Calculated properties

According to SevenNet-0 (machine-learned potential), Rb3LuCl6 (R-3, rhombohedral) has a softest optical mode frequency at q = 0 (negative if unstable) of 30.01 cm-1.

At the r²SCAN level, ordered Mg2PtIn0.5Al0.5 (P-6m2, hexagonal) shows an electronic DOS in a window of about ±0.2 eV centered on the Fermi energy of 0.300 states/eV per atom.

According to GAM, ordered In1.5Ga0.5NAs (Cm, monoclinic) (-0.5% biaxial strain in the (010) plane) has an E_strained − E_unstrained of 0.541 meV per atom and a mean biaxial stress (tension positive) of -0.701 GPa.

At the SG4 level, TiSe (titanium(II) selenide) (Pm-3m, cubic) shows an electronic DOS in a window of about ±0.4 eV centered on the Fermi energy of 0.711 states/eV per atom.

According to r²SCAN, Al2STe2 (Imm2, orthorhombic) has a static ε_r of 8.5.

According to PET-OMAD-S (machine-learned potential), SrPtSi3 (I4mm, tetragonal) has an atomic volume of 18.2 Å3/atom.

At the MACE-MPA-0 (machine-learned potential) level, MgZn5O6 (P-3m1, trigonal) (-0.5% uniaxial strain along [0001]) shows an atomic volume of 10.1 Å3/atom.

At the r²SCAN level, NbNi4 (I4/m, tetragonal) shows an atomic volume of 11.8 Å3/atom.

According to HSE06, Mg2La (Fd-3m, cubic) (on the lattice of Mg2Y) (remark: without LO-TO splitting) has an ω_max(Γ) of 325 cm-1.

At the HSE06 level, Li2HgCl4 (I-42m, tetragonal) (at 0.5 GPa) shows a theoretical E_g^dir of 4.284 eV.

According to PBEsol, B2Al4AsSb5 (P3m1, trigonal) (+4.5% shear strain between [0001] and [1-100]) (remark: without LO-TO splitting) has an ω_max(Γ) of 539 cm-1.

At the r2SCAN+SOC level, TiTaCo2Si2 (Amm2, orthorhombic) (-1.2% biaxial strain in the (010) plane) shows an electronic DOS in a window of about ±0.2 eV centered on the Fermi energy of 0.667 states/eV per atom, an E_strained − E_unstrained of 1.628 meV per atom and a mean biaxial stress (tension positive) of -1.637 GPa.

At the r²SCAN level, ScAuGe (F-43m, cubic) (on the lattice of ScAuSn) (remark: doubtful: the gap is so narrow that the bands may be crossed or inverted) shows a theoretical electronic band gap of 0.14 eV.

At the SevenNet-l3i5 (machine-learned potential) level, CdAl4As4S (R3m, rhombohedral) (+1% biaxial strain in the (10-10) plane, other dimensions held) shows an E_strained − E_unstrained of 2.143 meV per atom and a mean biaxial stress (tension positive) of 1.402 GPa.

At the PBEsol level, SrAu2ZnSn (I-4m2, tetragonal) shows an electronic DOS in a window of about ±0.2 eV centered on the Fermi energy of 0.502 states/eV per atom, a Hill shear modulus of 16.19 GPa, an E_Hill of 45.21 GPa, an elastic constant C11 of 87.44 GPa, an elastic constant C12 of 53.25 GPa and an elastic constant C13 of 74.38 GPa.

At the HSE06 level, Cd3Zn3S2Te4 (Cm, monoclinic) shows a theoretical E_g^dir of 1.020 eV.